Calculated properties

ωB97M-V//ωB97X-D3(BJ) gives gaseous Si(nPr)(OMe) (name: methoxo(propyl)silicon) a positive-ion energy change on relaxing from the neutral's geometry of -0.46 eV. r2SCAN-D4//ωB97X-D3(BJ) gives the gas-phase ion-pair formation e⁻ + Sb(iPr)Cl2 → SbCl2⁻ + iPr⁺ + e⁻ (remark: not checked against measurements; a ground state's spin is unsure) a thermodynamic threshold energy at 0 K of 7.72 eV. transition-state theory on optB88-vdW//r2SCAN+rVV10 gives the reaction HfCl4 → HfCl3* + Cl* at a full inhibitor layer of pyridine (bound by pyridine → C5H4N* + ½ H2; 4.6 per nm²) on pristine Mo(110) (1.54 nm² slab cell, gas phase at 10 Pa) (remark: not checked against measurements; with estimated vibrations) an Arrhenius activation energy referenced to the adsorbed state at 250 °C of 1.33 eV, a common logarithm of the forward reaction rate coefficient (per second, from the adsorbed state) at 250 °C of 0.3 and a log10 of forward reaction events per site per second at 250 °C, disregarding the reverse reaction of -9.1. rev-vdW-DF2 predicts that CO* dissociation to C* and O* on NiSi₂(111) terminated by Si (remark: this method missed its lab check) has a reaction barrier measured from the adsorbed reactant of 1.52 eV and an Ea,app (from the gas-phase reactant) of 1.26 eV.